Simulation summary

S-doped Σ9 (221)[1-10] symmetric tilt grain boundary of fcc Ir, most stable site, one solute atom per 0.89 nm² / r2SCAN meta-GGA / smallest S-Ir spacing around the S solute 2.28 Å / Bader charge on the S solute atom -0.21 e / Voronoi volume VV of solute S 15.7 Å3